{"formula": "Y3NiIn5", "sg": "P-62m", "xc": "r2SCAN", "formation energy per atom [eV/atom]": -0.60}
{"formula": "tetragonal SbICl8", "sg": "P4_1, tetragonal", "xc": "r2SCAN+rVV10", "formation energy per atom [eV/atom]": -0.69}